Computed values

crystal & space group & system & method & result \\
\hline
ordered In0.5Ga0.5N & P3m1 & - & PBE & elastic constant C33 284.1 GPa; elastic constant C44 59.06 GPa; Poisson's ratio (Hill average) 0.286; Vickers hardness (empirical estimate) 10.46 GPa; longitudinal speed of sound in a polycrystal 6.033 km/s; transverse speed of sound in a polycrystal 3.305 km/s \\
Y2GaN3 (yttrium gallium nitride) & P-3m1 & at 10 GPa & r2SCAN & elastic constant C33 394.5 GPa; elastic constant C44 101.8 GPa \\
Hf2CN & P4/mmm & - & PBE & elastic constant C33 547.8 GPa; elastic constant C44 176.4 GPa \\
MgZnO2 & P-4m2 & - & PBE & elastic constant C33 141.4 GPa; elastic constant C44 70.55 GPa; Poisson's ratio (Hill average) 0.339; longitudinal speed of sound in a polycrystal 6.597 km/s; transverse speed of sound in a polycrystal 3.258 km/s; elastic Debye temperature 472.4 K \\
BaPbSn2O6 (barium lead tin oxide) & P4/mmm & - & PBE & elastic constant C33 255.8 GPa; elastic constant C44 80.37 GPa; Poisson's ratio (Hill average) 0.253; longitudinal speed of sound in a polycrystal 5.638 km/s; transverse speed of sound in a polycrystal 3.243 km/s; elastic Debye temperature 441.6 K \\
ordered CuCl0.5I0.5 & R-3m & - & GFN1-xTB (tight binding) & elastic constant C33 97.59 GPa; elastic constant C44 25.04 GPa; Poisson's ratio (Hill average) 0.350; longitudinal speed of sound in a polycrystal 4.265 km/s; transverse speed of sound in a polycrystal 2.050 km/s; elastic Debye temperature 250.7 K \\
Ga3PAs2 & P3m1 & - & PBEsol & elastic constant C33 154.2 GPa; elastic constant C44 41.00 GPa; Poisson's ratio (Hill average) 0.241; Vickers hardness (empirical estimate) 7.000 GPa; longitudinal speed of sound in a polycrystal 5.234 km/s; transverse speed of sound in a polycrystal 3.058 km/s \\
Ba-Mg-Bi compound BaMg2Bi2 & P-3m1 & - & r2SCAN & elastic constant C33 65.91 GPa; elastic constant C44 26.68 GPa; Poisson's ratio (Hill average) 0.222; longitudinal speed of sound in a polycrystal 3.410 km/s; transverse speed of sound in a polycrystal 2.038 km/s; elastic Debye temperature 206.9 K \\